## amorphous In-Ga-Zn oxide (In:Ga:Zn = 4:2:3), Zn atom (neighbours O at 1.95, 1.96, 1.97 and 2.07 Å; nearest metal Zn at 2.93 Å; 2.36 Å from the defect) at an O vacancy (charge +2; the missing O was bonded to 2 In and 2 Zn; nearest metals In at 2.2 Å, Zn at 2.3 Å, Zn at 2.4 Å, In at 2.5 Å and In at 3.4 Å)
r²SCAN results
remark: such values missed their lab check; a learned potential made the glass
nuclear quadrupole coupling constant C_Q of ⁶⁷Zn: 37.2 MHz
EFG asymmetry parameter η: 0.10

## non-crystalline InGaZnO4, Ga atom (neighbours O at 1.79, 1.84, 1.87 and 1.92 Å; nearest metal Ga at 3.16 Å; 2.33 Å from the defect) at interstitial H (charge +1; as a hydroxyl; nearest metals Ga at 2.3 Å, In at 2.7 Å, In at 2.8 Å, Ga at 2.8 Å and In at 3.0 Å)
HSE06 ΔSCF on r2SCAN geometries results
remark: not checked against measurements; a learned potential made the glass; without the cell's charged background, about 0.2 eV higher per unit of positive charge
Ga 2p chemical shift in binding energy, referenced to the average of all Ga sites in the defect-free film: 0.36 eV

## hydrogen interstitial near the heterointerface of an amorphous Al2O3 film on amorphous InGa3Zn2O8, 0.1 Å inside a-InGa3Zn2O8 from interface 2, coordinated by 1 O (q = +1) or by 1 Ga and 1 In (q = -1), EF = EV of a-InGa3Zn2O8, H2 molecule reference
HISS results
remark: one site in one model; includes a wider rearrangement of the stack; not checked against measurements
formation energy, charge state +1: -4.30 eV

## reaction SiH3SiH2SiH2* → SiH2SiH2* + SiH3* on Ni-terminated δ-Ni2Si(100) (axes b < a < c)
RPBE//rev-vdW-DF2 results
remark: not checked against measurements; an adsorbate has partly split
ΔE of reaction with adsorbates at infinite separation: -0.49 eV

## the reaction MoH2Cp2* + H* → MoHCp2* + H2* on Mo(111)
optB88-vdW//rev-vdW-DF2 results
remark: this method puts whole depositions too far uphill
ΔE of reaction with adsorbates at infinite separation: -0.66 eV

## NH3 adsorbed on Ru(0001) precovered with 9.8 CH per nm², 1.02 nm² cell
r2SCAN+rVV10//rev-vdW-DF2 results
remark: the same calculation in rev-vdW-DF2 missed its lab check on clean surfaces
ΔE_ads (negative for stable adsorption): -1.18 eV
E_ads − E_ads(clean surface), positive if weaker: 0.12 eV

## reaction Si(OH)2(CH3)(OSi(OH)3) + H2O → Si(OH)3(CH3) + Si(OH)4 in aqueous solution, purely implicit solvation in pure water, undissociated molecules at 1 M
ωB97M-V/C-PCM//B3LYP-D4 results
remark: checked against only a few measurements
reaction free energy at 25 °C: 6.7 kJ mol⁻¹

## W (Im-3m), B_i defect, lowest-energy site, B coordinated by 6 W
r²SCAN results
B Bader charge: -1.19 e
Bader atomic volume of boron: 8.4 Å3

## alpha-Al2O3 (R-3c), F_O–H_i complex, lowest formation energy configuration for each q
DD-r2SCAN results
remark: the pair may not be bound; not checked against measurements
algebraically smallest eigenvalue of Pij, the elastic dipole tensor, in the +2 charge state with EF at the valence-band edge (positive if the crystal expands): 2.0 eV
middle eigenvalue of the elastic dipole tensor, charge state +2, EF at the valence band maximum (positive for lattice expansion): 3.4 eV
largest elastic dipole eigenvalue at charge +2, Fermi energy at the valence-band maximum (positive if the lattice expands): 26.8 eV

## Bi2Pb2Te5 (P-3m1), relaxed using the r2SCAN functional
LAK + Boltzmann transport with a constant mean free path results
remark: the same calculation in r2SCAN missed its lab check; without dispersion, so weakly bound layers or chains may lie too far apart; its Fermi surface is small, so slight doping could change this greatly; it has a gap, or nearly one, in some functional, so may be no metal; so anisotropic that a polycrystal's value can lie far from the mean
ordinary RH (B ∥ a, B → 0, 295 K): 433 ×10⁻¹⁰ m³/C
ordinary Hall coefficient R0 in the low-field limit (T = 295 K, H ∥ c, negative for electrons): -46.9 ×10⁻¹⁰ m³/C
ordinary RH at 295 K (low-field limit, directional average, negative if electron-like): 273 ×10⁻¹⁰ m³/C

## M-phase (P21/c) Hf0.5Zr0.5O2 (001) film with 6 layers of metal ions and vacuum on both sides, 2 HCl adsorbed on each side of the slab per 27 Å² cell, alternating Hf and Zr cation planes
r2SCAN+rVV10 results
remark: not checked against measurements; sensitive to the arrangement of H
mean bond length of Cl bound to 1 cation (at the face with the higher vacuum level): 2.55 Å
mean Bader charge of Cl bound to 1 cation (at the face with the higher vacuum level): -0.68 e
average bond length of 2-fold coordinated Cl at the surface with the higher vacuum level: 2.62 Å
average net Bader charge of Cl with 2 cation neighbors at the face with the higher E_vac: -0.66 e
average bond length of 3-fold coordinated O at the surface with the higher vacuum level: 2.07 Å
average net Bader charge of O with 3 cation neighbors at the face with the higher E_vac: -1.29 e

## diamond cubic Si (Fd-3m), N_i–O_i complex, charge +1, Cs symmetry, atom: the defect's O, with 3 Si as neighbours
r²SCAN results
largest eigenvalue of the on-site force-constant matrix (all other atoms held fixed): 28.0 eV/Å²
intermediate principal value of the onsite force-constant tensor Φii (all other atoms clamped): 13.1 eV/Å²
self-force constant along the softest principal axis with the rest of the lattice frozen: 4.61 eV/Å²

## GaN (wurtzite), Dy content 8.33% of cation sites, stress-free, single Ga44Dy4N48 special quasirandom structure, collective polarization reversal through the hexagonal-BN-like intermediate
HSE06 on r2SCAN+rVV10 geometries results
remark: 4f levels left out
calculated Eg (at the transition state): 2.55 eV

## Si–Ge bond cleavage in SiH(OH)2-GeH3 (a cluster model of SiGe) by HF in aqueous solution, 1 M etchant, 3 more waters treated explicitly, associative channel
LC-ωPBE-D3(BJ)/SMD//B3LYP-D4 results
remark: this method missed its lab check; the change with temperature is unreliable; ωB97M-V's barriers for Ge and SiGe are far above those from measured etch rates
log10 of the Eyring rate constant per bond (s⁻¹) at 80 °C and 1 M etchant: 0.4

## isolated N⁰–Si⁰ atom pair, lowest-energy spin-unrestricted solution found
scalar-relativistic r2SCAN results
2M_S at R = 0.1 Å: 3
2M_S at R = 0.125 Å: 1
2M_S at R = 0.2 Å: 1
2M_S at R = 0.25 Å: 1
2M_S at R = 0.3 Å: 1
2M_S at R = 0.35 Å: 1

## an adlayer of CHC on Al/Rh-terminated RhAl(110), 1.01 nm² cell
RPBE//rev-vdW-DF2 results
remark: not checked against measurements
average formation energy per adsorbed species at 1.0 per square nanometre, relative to CH4 and H2 in the gas phase: 3.76 eV
average formation energy per adsorbed species at 2.0 per square nanometre, relative to CH4 and H2 in the gas phase: 3.77 eV
average formation energy per adsorbed species at 4.0 per square nanometre, relative to CH4 and H2 in the gas phase: 3.75 eV
average formation energy per adsorbed species at 4.9 per square nanometre, relative to CH4 and H2 in the gas phase: 4.00 eV
average formation energy per adsorbed species at 5.9 per square nanometre, relative to CH4 and H2 in the gas phase: 4.20 eV
average formation energy per adsorbed species at 7.9 per square nanometre, relative to CH4 and H2 in the gas phase: 4.53 eV